At the diffusion Monte Carlo level, Li2SiO3 (dilithium metasilicate) in Cmc21 (r2SCAN-optimized structure) shows a cohesive energy per atom of 5.49 eV atom⁻¹.

According to r²SCAN, zircon-type europium(III) vanadate has a cohesive energy per atom of 6.01 eV atom⁻¹.

According to r²SCAN+rVV10, AgLaSb2 in P4/nmm has a cohesive energy per atom of 4.11 eV atom⁻¹.

At the RPA level, CsCl-type CuSc (r2SCAN-optimized structure) shows a cohesive energy per atom of 3.86 eV atom⁻¹.

At the r²SCAN level, Cs2CuCl4 in Pnma shows a cohesive energy per atom of 3.15 eV atom⁻¹.

According to r²SCAN, AuHf2 in I4/mmm has a cohesive energy per atom of 5.88 eV atom⁻¹.

At the r²SCAN level, B1 iron monoxide shows a cohesive energy per atom of 4.99 eV atom⁻¹. Experiment gives it a cohesive energy of 4.85 eV per atom (B1).

At the r²SCAN level, hexagonal lanthanum tribromide shows a cohesive energy per atom of 4.28 eV atom⁻¹. Measurements on it find a cohesive energy of 4.32 eV per atom (heats of formation).